Computed values

At the DFT (r2SCAN) level, Hf3C2N (P-3m1) shows an enthalpy of formation of -1.4 eV atom⁻¹.

At the DFT-PBEsol level, ScNiP (Pnma) shows an enthalpy of formation of -1.3 eV atom⁻¹.